Calculated properties

TASK on r²SCAN+rVV10 geometries run on MoTe2 (2H polytype, P63/mmc) containing 5.4×10²⁰ Zr atoms per cm³ on 4.17% of its Mo lattice sites, bulk, supercell with neutral dopants, fixed undoped r2SCAN+rVV10 lattice, Wyckoff site symmetry mm2, spin-orbit coupling omitted (remark: not checked against measurements; another form is close in energy, and other methods may prefer it) finished: shift on doping of the fourth-lowest level into which the valence band edge splits (minority spin) = 0.343 eV, spectral weight of the fourth-lowest level into which the valence band edge splits (minority spin) = 35 %